Simulation summary

[DFT (r2SCAN)] monoclinic CoAs2, calculated at 300 K: frequency below which phonons contribute 50% of κL = 94 cm^-1, frequency below which phonons contribute 90% of κL = 207 cm^-1
[DFT (r2SCAN)] tetragonal MgZn2WN4 (I-42m, tetragonal), calculated at 300 K: frequency below which phonons contribute 50% of κL = 68 cm^-1, frequency below which phonons contribute 90% of κL = 111 cm^-1
[DFT (r2SCAN)] trigonal Ba3ZrSn2O9 (P-3m1, trigonal), calculated at 300 K: frequency below which phonons contribute 50% of κL = 77 cm^-1, frequency below which phonons contribute 90% of κL = 255 cm^-1
[DFT (r2SCAN)] arsenopyrite (FeAsS), calculated at 300 K: frequency below which phonons contribute 50% of κL = 106 cm^-1, frequency below which phonons contribute 90% of κL = 192 cm^-1
[r2SCAN+U] tetragonal Sr3Cr2O6 (I4/mmm, tetragonal), calculated at 300 K: frequency below which phonons contribute 50% of κL = 78 cm^-1, frequency below which phonons contribute 90% of κL = 348 cm^-1
[r2SCAN+U] rhombohedral BaCo2(PO4)2 (R-3, rhombohedral), calculated at 300 K: frequency below which phonons contribute 50% of κL = 63 cm^-1, frequency below which phonons contribute 90% of κL = 218 cm^-1
[DFT (r2SCAN)] hexagonal LaCuO2 (P6_3/mmc, hexagonal), calculated at 300 K: frequency below which phonons contribute 50% of κL = 42 cm^-1, frequency below which phonons contribute 90% of κL = 101 cm^-1
[r2SCAN+U] trigonal MnAs2O6 (P-31m, trigonal), calculated at 300 K: frequency below which phonons contribute 50% of κL = 105 cm^-1, frequency below which phonons contribute 90% of κL = 364 cm^-1
[DFT (r2SCAN)] hexagonal Sm3CuSiS7 (P6_3, hexagonal), calculated at 600 K: frequency below which phonons contribute 50% of κL = 41 cm^-1, frequency below which phonons contribute 90% of κL = 105 cm^-1
[r2SCAN+rVV10] AgAlSiTe4 (I-4), at 600 K: frequency below which phonons contribute 50% of κL = 26 cm^-1, frequency below which phonons contribute 90% of κL = 64 cm^-1
[DFT (r2SCAN)] monoclinic La2O2(O2) (C2/m, monoclinic), calculated at 300 K: frequency below which phonons contribute 50% of κL = 72 cm^-1, frequency below which phonons contribute 90% of κL = 155 cm^-1
[DFT (r2SCAN)] LaHfSbO6 (P312), at 300 K: frequency below which phonons contribute 50% of κL = 58 cm^-1, frequency below which phonons contribute 90% of κL = 161 cm^-1